First-principles data

crystal & space group & system & functional & lowest ω$_{opt}$(Γ) (< 0 if imaginary) [cm⁻¹] \\
\hline
tin(IV) sulfide & - & 2D form, biaxial strain ε$_∥$ = +3% & PBE+D3(BJ) & 189.6 \\
cubic cesium calcium chloride & - & -3% (110) biaxial strain & DFT-PBE & 37.63 \\
Ba$_2$Sn$_3$ intermetallic & Immm & - & MACE-MPA-0 (machine-learned potential) & 38.23 \\
In$_4$PAsSb$_2$ & Cm & - & PET-OMAD-S (machine-learned potential) & 32.39 \\